Calculated properties

According to HSE, the (010) surface of Ti2Nb2In (C2/m) (11.1 Å film) has a work function of 4.09 eV.